DFT results

Q: What does HSE06 at r2SCAN's lattice give for B on C's site in 4H-SiC [P63mc] (4H polytype, charge -1, C3v symmetry)?
A: The ⟨d(B–Si)⟩ over 4 Si neighbors of the defect B is 1.909 Å.

Q: What does HSE06 at r2SCAN's lattice give for B on Si's site next to interstitial Fe in diamond cubic Si [Fd-3m] (charge 0, C3v symmetry) (remark: further local modes may be missing)?
A: The average distance between the defect B and its 4 neighbouring Si atoms in a supercell of 64 lattice sites sampled at a single k-point is 2.118 Å.

Q: What does RPBE at r2SCAN's lattice give for B on Ge's site in zinc-blende SiGe [F-43m] (an ordered alloy, charge -1, Td symmetry)?
A: The average distance between the defect B and its 4 neighbouring Si atoms in a supercell of 64 lattice sites sampled at a single k-point is 2.088 Å.